Simulation summary

Pt6GeSi2 [P-62m], -1% biaxial strain in the (0001) plane by PBE → density of states within about 0.2 eV of the Fermi level 0.233 states/eV per atom, mean in-plane stress, positive in tension -1.049 GPa
rutile vanadium dioxide by PBEsol → density of states within about 0.2 eV of the Fermi level 0.503 states/eV per atom, spin polarisation near the Fermi level 83.02 %, largest spin moment on one atom 1.015 μB
CoSe (cobalt(II) selenide) [#194], at 8 GPa by vdW-DF-C09 → density of states within about 0.2 eV of the Fermi level 0.948 states/eV per atom, mean Fermi velocity 3.160 10⁵ m/s
HfTiW$_{2}$Mo$_{2}$ [#44], +1% biaxial strain in the (001) plane by WC → density of states within about 0.2 eV of the Fermi level 0.498 states/eV per atom, energy relative to the unstrained cell 3.065 meV/atom, mean in-plane stress, positive in tension 2.773 GPa